Simulation summary

orthorhombic perovskite PZO [Pbam], Ti-for-Zr substitution (TiZr), sublattice concentration 1/8
functional: r²SCAN0+SOC
theoretical widest band gap in the vicinity of the Fermi level: 4.630 eV
theoretical highest occupied to lowest unoccupied eigenvalue gap: 4.630 eV

ordered CdSe0.75Te0.25 [Pc], Sb-for-Se substitution (SbSe) (site 1 of 3), sublattice concentration 1/12
functional: HSE06
theoretical widest band gap in the vicinity of the Fermi level: 0.684 eV
theoretical highest occupied to lowest unoccupied eigenvalue gap: 0.000 eV
largest local spin magnetic moment μ_spin: 0.270 Bohr magnetons

Na2AgSbBr6 [R3], neutral Ag-on-Na antisite defect (AgNa) (site 2 of 2), periodic cell with 40 atoms
functional: DD-RSH-CAM
theoretical widest band gap in the vicinity of the Fermi level: 3.706 eV
theoretical highest occupied to lowest unoccupied eigenvalue gap: 3.706 eV

MgNb4O10 [P1], Ti-for-Nb substitution (TiNb) (site 4 of 4), sublattice concentration 1/8
functional: AM05
theoretical widest band gap in the vicinity of the Fermi level: 2.142 eV
theoretical highest occupied to lowest unoccupied eigenvalue gap: 0.000 eV